DFT results

Q: What does r2SCAN on r2SCAN+rVV10 geometries give for a surface Ru atom (bonded to 2 H and 9 Ru, and to O of the adsorbate; level with the adsorbate-free surface's top heavy atom) beside intact adsorbed SO2 on Ru(0001), with a full layer of H in fcc hollows (coverage 0.99 per nm²) (remark: a bond of the surface opens)?
A: The ground-state partial charge on Ru from Bader analysis is 0.28 e and the Q$_{Bader}$ of Ru (final state, incl. core-hole charge) is -0.04 e.